| Compound | Symmetry | System | Functional | Remark | Result |
|---|---|---|---|---|---|
| the gas-phase dissociative ionization e⁻ + ZnCl(hmds) → ZnCl⁺ + hmds + 2 e⁻ | - | hmds: bis(trimethylsilyl)amido | PBE0-D3(BJ)//ωB97X-D3(BJ) | not checked against measurements | thermodynamic threshold energy at 0 K 12.76 eV |
| amorphous phase of InGaZnO<sub>4</sub> (270 K/ps quench) | - | In atom (with a share of the trapped electrons; neighbours O at 2.06, 2.15 and 2.23 Å; nearest metal Ga at 2.57 Å; 3.79 Å from the defect) at interstitial H (charge -1; as a hydroxyl; nearest metals Zn at 2.6 Å, Zn at 2.7 Å, Zn at 2.8 Å, In at 2.9 Å and In at 3.3 Å) | r2SCAN | a learned potential made the glass; metals trap two of the electrons, and in HSE06 such forms are almost never as stable as charge +1; includes a lasting rearrangement of the glass | Δn<sub>s</sub> in the atomic sphere relative to the same atom without the defect 0.17 |
| substitutional Sb at the Mo site 1.5 Å below the Si-terminated Mo<sub>3</sub>Si(110) surface | - | relaxed Sb position: off-site | r2SCAN+rVV10 on rescaled rev-vdW-DF2 geometries | the same calculation in rev-vdW-DF2 missed its lab check on pure metals | reaction energy of Sb-for-Mo substitution by SbH<sub>3</sub> gas, with 3/2 H<sub>2</sub>(g) and solid Mo as by-products -0.35 eV; segregation energy relative to the equivalent site 4.1 Å below the surface (negative if this site is favored) -2.17 eV |
| ZB AlN containing 4.17% ytterbium (cation basis) | - | cell and ions relaxed to zero stress, single Al<sub>46</sub>Yb<sub>2</sub>N<sub>48</sub> SQS cell | HSE06 on r2SCAN+rVV10 geometries | not checked against measurements | relative energy with respect to the wurtzite phase 59.4 meV per formula unit |
| surface-bound MoOBr<sub>3</sub> on (10-11)-oriented hexagonal MoSi<sub>2</sub> with silicon termination | - | - | detailed balance with unit sticking on RPBE//rev-vdW-DF2 | the same calculation in rev-vdW-DF2 missed its lab check on binding energies; the surface itself rearranges; some starts fell apart, so it may be short-lived | log10 of the desorption rate constant in s⁻¹ at 200 °C 4.5; log10 of the desorption rate constant in s⁻¹ at 300 °C 7.0; log10 of the desorption rate constant in s⁻¹ at 400 °C 8.8 |
| gaseous AsS | - | name: arsenic monosulfide | binary-encounter-Bethe (BEB) theory on Hartree-Fock orbitals with an ωB97M-V threshold | not checked against measurements | maximum total electron-impact ionization cross section 7.68 Å²; incident electron energy at maximum ionization cross section 56 eV |
| Ru(0001) (bare) versus SiOCH, represented by methylated amorphous SiO<sub>2</sub> with 2.8 Si–CH<sub>3</sub> and 1.4 OH per nm² | - | initial uptake of tricarbonyl(2,3-dimethylbutadiene)ruthenium after the inhibitor trimethoxy(propyl)silane (100 Pa; a layer with a one-molecule gap in each cell wherever it stays), under 10 Pa of precursor | transition-state theory on r2SCAN+rVV10 (no better than guessing on published processes) | this method missed its lab check on sticking probabilities; first steps on ideal surfaces, not a film's selectivity; one patch of a glass that a learned potential made; the limits are for a further step that takes 1 s or no time; the slab may have a lower form; this approach missed its lab check on selectivity; uptake on Ru(0001) is rough; uptake on SiOCH may be too low | lower bound on log10(r<sub>uptake</sub> on Ru(0001) / r<sub>uptake</sub> on SiOCH) at 250 °C 12.0; lower bound on log10(r<sub>uptake</sub> on Ru(0001) / r<sub>uptake</sub> on SiOCH) at 350 °C 11.1; upper estimate of log10 of the uptake rate on Ru(0001) relative to SiOCH at 250 °C 13.6; upper estimate of log10 of the uptake rate on Ru(0001) relative to SiOCH at 350 °C 13.7 |
| amorphous HfO<sub>2</sub> with 6.7 OH per 100 Å² of surface | - | reaction [CH3S]* + HfCp(NMe2)3 → NMe2* + [CH3S]Hf(C5H5)(NMe2)2 (HfCp(NMe2)3 = (cyclopentadienyl)tris(dimethylamido)hafnium) at a full inhibitor layer of methanethiol (bound by MeSH + OH* → CH3S* + H2O; 3.3 per nm²), less one molecule per cell,, supercell area 1.19 nm², p<sub>gas</sub> = 10 Pa | transition-state theory on HSE06-D3(BJ)//r2SCAN+rVV10 | not checked against measurements; one patch of a glass that a learned potential made; with estimated vibrations | log10(k/s⁻¹) from the adsorbed state at 250 °C -2.6 |
| H-terminated Si(111) (one H per top Si atom) with 2.6 HCl per nm² adsorbed | - | 1.15 nm² supercell | HSE06//r2SCAN+rVV10 | a rebuilt layer, which a real surface needn't reach; r2SCAN+rVV10 missed its lab check on level shifts | HOMO level of the slab relative to vacuum -5.62 eV; conduction band minimum of the slab relative to vacuum -3.77 eV |
| wurtzite GaN with Be on 4.17% of the cation sites and O on 4.17% of the anion sites | - | stress-free, one quasi-random Ga46Be2N46O2 cell, uniform polarization reversal through the layered hexagonal structure | r2SCAN+rVV10 | - | mean anion displacement relative to the cations 1.274 Å; path-averaged Z* per anion -2.92 e |
| amorphous In-Ga-Zn oxide (In:Ga:Zn = 2:2:1) | - | O atom (neighbours In at 2.09 Å (which has 5 O), In at 2.11 Å (5 O), Ga at 2.14 Å (5 O), In at 2.19 Å (6 O); 3.52 Å from the defect) at interstitial H (charge -1; as H on metal; nearest metals In at 1.9 Å, In at 2.0 Å, Zn at 2.5 Å, Ga at 2.7 Å and Zn at 3.1 Å) | r2SCAN | not checked against measurements; a learned potential made the glass; usually not the lowest form at this charge; includes a lasting rearrangement of the glass; without the cell's charged background, about 0.2 eV higher per unit of positive charge; with the core hole its sign may differ | initial-state O 1s core-level shift (CLS) from the mean O binding energy in the defect-free film 0.19 eV; initial-state contribution to the O 1s binding energy shift, referenced to the same atom with no defect present 0.56 eV |
| Si on Ta's site in amorphous TaC | - | mean over sites | r2SCAN | a learned potential made the glass | Si Bader charge 1.52 e; Bader atomic volume of Si 10.2 Å3; atomic magnetic moment of Si 0.0 μ_B; minimum interatomic distance to Si 1.86 Å |
| gas-phase dissociative electron attachment e⁻ + ZnH(SiMe3) → Zn(SiMe3) + H⁻ | - | - | B2GP-PLYP-D3(BJ)//ωB97X-D3(BJ) | not checked against measurements | thermodynamic threshold energy at 0 K 2.57 eV |
| β-Si3N4 | P63/m | Se on N's site, charge -3, on the N site with 3 Si at 1.73 to 1.74 Å, atom: N with 3 Si at 1.69 to 2.00 Å, 2.9 Å from the defect | r2SCAN | - | QTAIM atomic charge of N in the ground state -2.27 e; Δq<sub>Bader</sub>(N) relative to the pristine bulk 0.04 e |
| the aqueous cleavage of the Si-O bond of Si(NHSiH3)(OSiH3)(OH)-OSiH3 (a cluster model of silicon oxynitride) by HF2⁻ | - | 3 further explicit waters, etchant at 1 mol/L, associative path | r2SCAN-D4/SMD//B3LYP-D4 | this method missed its lab check | Gibbs free energy of the reactant complex relative to the separated reactants at 25 °C 9.0 kJ mol⁻¹; ΔG of TS1 for Si-F bond formation at 25 °C with respect to the separate reactants 35.1 kJ mol⁻¹; G(first intermediate, adduct) − G(separated reactants) at 25 °C 24.1 kJ mol⁻¹; Gibbs free energy of the second intermediate (adduct) relative to the separated reactants at 25 °C 23.2 kJ mol⁻¹; ΔG(separated reactants → Si-O cleavage TS3) at 25 °C 38.6 kJ mol⁻¹; ΔG(separated reactants → product complex) at 25 °C 9.3 kJ mol⁻¹ |
| amorphous SiO<sub>2</sub> with 4.1 OH per 100 Å² of surface | - | reaction [C2H3O2]* + MoO2Br2 → Br* + [C2H3O2]MoO2Br at a full inhibitor layer of acetic acid (bound by AcOH + OH* → C2H3O2* + H2O; 3.4 per nm²), supercell area 1.45 nm², p<sub>gas</sub> = 10 Pa | transition-state theory on HSE06-D3(BJ)//r2SCAN+rVV10 | not checked against measurements; a higher saddle may lie on the way; an unconfirmed saddle; one patch of a glass that a learned potential made; the slab has a lower form; with estimated vibrations | log10(k/s⁻¹) from the adsorbed state at 400 °C -1.1 |
| gaseous GeH2(OH2) | - | - | PBE0-D3(BJ) | - | permanent dipole moment 3.40 D; HOMO level -6.11 eV; theoretical HOMO–LUMO gap 4.66 eV; ZPE 99.3 kJ mol⁻¹; absolute entropy at 298 K (standard state) 295 J/(mol K); ω of the strongest IR band (harmonic) 1838 cm-1 |
| wurtzite Al<sub>0.67</sub>Sc<sub>0.33</sub>N doped with Si (6.25% of cation sites), charge-compensated by cation vacancies (2.08% of cation sites) | - | fully relaxed, one Al<sub>28</sub>Sc<sub>16</sub>Si<sub>3</sub>N<sub>48</sub> SQS, lowest unconstrained polarization switching pathway found for 48 f.u. | r2SCAN+rVV10 | - | V<sub>TS</sub> per cation 22.72 Å3; axial ratio c/a of the saddle-point configuration 1.463; theoretical electronic band gap (at the transition state) 2.62 eV |
| amorphous multicomponent oxide with In, Ga and Zn cations in a mole ratio of 10:1:1 | - | In atom (bonded to 6 O; 3.14 Å from the defect) at interstitial H (charge +1; as a hydroxyl; nearest metals In at 2.5 Å, In at 2.6 Å, In at 2.6 Å, In at 2.9 Å and In at 3.1 Å) | r2SCAN | not checked against measurements; a learned potential made the glass; without the cell's charged background, about 0.2 eV higher per unit of positive charge; with the core hole its sign may differ | initial-state In 1s core-level shift (CLS) from the mean In binding energy in the defect-free film -0.08 eV; initial-state contribution to the In 1s binding energy shift, referenced to the same atom with no defect present -0.11 eV |
| cubic aluminum (Al) | Fm-3m | migration of the Nb<sub>Al</sub>–V<sub>Al</sub> pair, path: the lowest for long-range travel | PBEsol | this method missed its lab check | migration volume (positive if pressure raises the barrier) 0.6 Å3; lowest slope of migration energy vs. tensile biaxial strain in the (111) plane among hop orientations -17 meV/%; dE_m/dε for in-plane biaxial strain, (111) plane (ε > 0 in tension, max. over orientations) 10 meV/%; lower limit over orientations of the slope of hopping barrier versus tensile strain, uniaxial loading along [100] -87 meV/%; maximum strain derivative of the migration barrier over orientations, uniaxial stress along [100] (tensile strain positive) 42 meV/% |
| O_Se defect in freestanding single-layer 2H-WSe<sub>2</sub> at −2% biaxial strain | - | - | HSE06 | a lower bound, as the guest's own compounds aren't counted; not checked against measurements | E<sub>f</sub> (q = 0, W-rich, μ_O from O<sub>2</sub> gas) -2.66 eV; E<sub>f</sub> (q = 0, Se-rich, μ_O from O<sub>2</sub> gas) -1.71 eV |
| bare Rh(111) facet | - | reaction InMe3 → InMe2* + Me* (dissociative adsorption), 0.99 nm² supercell | r2SCAN+rVV10 | not checked against measurements; r2SCAN+rVV10's magnetism here may be an artefact | reaction energy ΔE, separated reactants → product -2.72 eV |
| one Re atom on free-standing pristine hexagonal bilayer SiO2 | - | - | r2SCAN+rVV10 | this method missed its lab check; a second code binds it more weakly | E<sub>bind</sub> at the most favourable binding site, free-atom reference, positive when bound 0.16 eV; E<sub>TS</sub> − E<sub>free</sub> atom for penetration through the sheet 1.02 eV |
| Hf<sub>0.5</sub>Zr<sub>0.5</sub>O<sub>2</sub> in the tetragonal P42/nmc structure with Y replacing 12.5% of the cations, charge-balanced by vacancies on 3.12% of the O sites | - | cell and ions relaxed to zero stress, single Hf<sub>14</sub>Zr<sub>14</sub>Y<sub>4</sub>O<sub>62</sub> SQS cell | r2SCAN+rVV10 | - | Bader charge of Y (average) 2.26 e; Bader charge of Hf (average) 2.73 e; Bader charge of Zr (average) 2.69 e; Bader charge of O (average) -1.37 e |